Computed values

compound, space group, theory, remark, formation energy [eV per atom]
La₂Ti₂SiO₉, C2/m, optB88-vdW, doubtful: it includes the strain energy of another functional's geometry, -3.57
La3CuN, P4/mmm, WC, -, -0.64